Q: What does LDA give for SnSbCl (space group No. 156)?
A: The theoretical band gap E_g is 0.00 eV.

Q: What does GGA-PBEsol give for Ti2SrBaO6 (space group No. 99) (under uniaxial strain of +1.2% in the [100] direction)?
A: The theoretical band gap E_g is 1.80 eV.
Measurements on Ba0.5Sr0.5TiO3 (alloy, Pm-3m) find an optical gap of 3.05 eV (film, spin-coated at 5500 rpm on Si(100), annealed 850 C, reflectance Tauc plot).